Crystal, Space group, Case, Method, Remark, Result
CrF₄Sr, I4/mcm, temp. 300 K, r2SCAN+U, -, median mean free path of heat-carrying phonons 30 nm; median group speed of heat-conducting phonon modes 2.6 km s⁻¹; median relaxation time τ of the heat carriers 10 ps
Pb2ZrTiO6, Cm, electrons, r2SCAN + spin-orbit coupling, -, thermopower S with 1e+18 carriers/cm³ at 900 K -738 μV/K; thermopower S with 1e+19 carriers/cm³ at 900 K -540 μV/K; thermopower S with 1e+20 carriers/cm³ at 900 K -346 μV/K; thermopower S with 1e+21 carriers/cm³ at 900 K -174 μV/K
Br₄FeTl, Pnna, -, r2SCAN+U+rVV10 and HSE06, -, total (electronic + ionic) dielectric constant 8.5
La2NCl3, Ibam, holes, r2SCAN + spin-orbit coupling, -, maximum S²σ/τ at 300 K 6.6 ×10¹⁰ W/(m K² s); maximum S²σ/τ at 600 K 14 ×10¹⁰ W/(m K² s); maximum S²σ/τ at 900 K 15 ×10¹⁰ W/(m K² s)
B₂K₃O₁₂Ta₃, P6̄2m, temp. 300 K, r²SCAN, -, "median phonon group velocity (heat-carrying modes, κ_max direction) 3.3 km s⁻¹; median τ of heat-carrying phonons along the κ_max direction 0.97 ps"
F₆GeMg, R3̄, valence-band holes, r2SCAN + spin-orbit coupling, "The holes are so heavy that they may hop rather than move in bands, which the calculation assumes", thermopower S with 1e+18 carriers/cm³ at 900 K 944 μV/K; thermopower S with 1e+19 carriers/cm³ at 900 K 746 μV/K; thermopower S with 1e+20 carriers/cm³ at 900 K 548 μV/K; thermopower S with 1e+21 carriers/cm³ at 900 K 349 μV/K
CuFSeSr, P4/nmm, electrons as charge carriers, r2SCAN + spin-orbit coupling, -, thermopower S with 1e+18 carriers/cm³ at 900 K -484 μV/K; thermopower S with 1e+19 carriers/cm³ at 900 K -289 μV/K; thermopower S with 1e+20 carriers/cm³ at 900 K -121 μV/K
LiBa2GaS4, P21/m, -, r2SCAN+rVV10, -, "rms vibrational amplitude of Li in the a direction at 298 K 0.123 Å; u_rms(Li) along b at 298 K 0.136 Å; root mean square atomic displacement (Li, ∥ c, 298 K) 0.141 Å; rms vibrational amplitude of Ba in the a direction at 298 K 0.103 Å; u_rms(Ba) along b at 298 K 0.141 Å; root mean square atomic displacement (Ba, ∥ c, 298 K) 0.090 Å"
FeNiO₆Te, P4₂nm, temp. 600 K, r2SCAN+U, -, third-order anharmonic force in classically sampled thermal configurations as a percent of the harmonic force 22; percentage share of four-phonon interactions in the scattering of heat-conducting phonons 6; percentage contribution of tunneling to thermal conductivity 9
Y2Bi4S9, P-3c1, -, r2SCAN+rVV10, -, root-mean-square displacement of Y along one axis at 298 K 0.103 Å; root-mean-square displacement of Bi along one axis at 298 K 0.114 Å; root-mean-square displacement of S along one axis at 298 K 0.115 Å
BaGeSe₂, Pmc2₁, -, r2SCAN and r2SCAN+rVV10, -, refractive index for polarisation parallel to the a-axis 3.265; refractive index for polarisation parallel to the b-axis 2.709; refractive index for light polarized along the c axis 2.659
GeMgSr, Pnma, -, r2SCAN + spin-orbit coupling, "The undoped crystal's own electrons and holes change the coefficient by 10 μV/K or more up to 10¹⁹ per cm³ at 600 K and up to 10²⁰ at 900 K, and the second set's often at heavier doping and lower temperature too. Those values, of which some even have their sign reversed, hang on the gap, and on giving electrons and holes the same relaxation time. r2SCAN usually makes a gap too narrow. HSE06 gives these bands a gap of 0.35 eV", undoped thermopower S at 300 K with relaxation time inversely proportional to the DOS -232 μV/K; undoped thermopower S at 600 K with relaxation time inversely proportional to the DOS -87 μV/K; undoped thermopower S at 900 K with relaxation time inversely proportional to the DOS -14 μV/K
B₂BaO₈Si₂, Pnma, temp. 300 K, r²SCAN, -, intragrain lattice thermal conductivity along a for a grain size of 100 nm 2.5 W/(m K); κL along b in a single 100 nm grain 4.1 W/(m K); lattice thermal conductivity along the c axis within a single 100 nm grain 3.0 W/(m K)
L21 Co₂SnV, -, -, r²SCAN, -, position of the strongest Raman peak 216 cm⁻¹
H₃NO₆Sr₂, P6̄2m, -, r²SCAN, -, powder SHG coefficient 0.33 pm/V; maximum SHG coefficient d for parallel pump and harmonic polarizations 0.48 pm/V; Miller's ratio 0.068 pm/V
Cr₃FeMn₂O₈, R3̄m, -, HSE06, -, clamped-ion dielectric permittivity ε(∞) 4.66; refractive index n 2.16; n_max − n_min 0.022; below-gap reflectance 0.135; αe 19.9 Å³ per formula unit
ordered Ba₀.₅Sr₀.₅O, R3̄m, temp. 300 K, r²SCAN, -, third-order anharmonic force in classically sampled thermal configurations as a percent of the harmonic force 18; percentage share of four-phonon interactions in the scattering of heat-conducting phonons 12; percentage contribution of tunneling to thermal conductivity 6
GeO₄Ti, Cmmm, valence-band holes, r2SCAN + spin-orbit coupling, -, maximum S²σ/τ at 300 K 5.5 ×10¹⁰ W/(m K² s); maximum S²σ/τ at 600 K 15 ×10¹⁰ W/(m K² s); maximum S²σ/τ at 900 K 28 ×10¹⁰ W/(m K² s)
Cs2YbCl4, I4/mmm, holes, HSE06 + spin-orbit coupling, "The holes are so heavy that they may hop rather than move in bands, which the calculation assumes", thermopower S with 1e+18 carriers/cm³ at 600 K 860 μV/K; thermopower S with 1e+19 carriers/cm³ at 600 K 662 μV/K; thermopower S with 1e+20 carriers/cm³ at 600 K 463 μV/K; thermopower S with 1e+21 carriers/cm³ at 600 K 264 μV/K
tetradymite-type Bi2Te2Se, R-3m, electrons, HSE06 + spin-orbit coupling, -, maximum S²σ/τ at 300 K 3.7 ×10¹⁰ W/(m K² s); maximum S²σ/τ at 600 K 9.6 ×10¹⁰ W/(m K² s); maximum S²σ/τ at 900 K 20 ×10¹⁰ W/(m K² s)
BaBiPtO6, P312, -, r²SCAN, without LO-TO splitting, highest-frequency Γ mode without LO–TO splitting 636 cm⁻¹
ScSi, Pnma, -, r²SCAN, -, unscreened plasma frequency 3.7 eV; root mean square electron velocity on the Fermi surface 0.46 ×10⁶ m/s; N(EF) for both spins 0.45 per eV per atom; EPC constant λ 0.22; transport EPC parameter 0.24; phonon energy at which the cumulative transport electron-phonon coupling reaches half its total 27 meV
MnO₂Se₂Y₂, P4̄m2, -, HSE06, -, clamped-ion dielectric permittivity ε(∞) 5.56; refractive index n 2.36; n_max − n_min 0.124; below-gap reflectance 0.164; αe 19.2 Å³ per formula unit
O₆Sn₂Zr, P3̄1m, temp. 600 K, r²SCAN, -, median mean free path of heat-carrying phonons 30 nm; median group speed of heat-conducting phonon modes 3.3 km s⁻¹; median relaxation time τ of the heat carriers 7.5 ps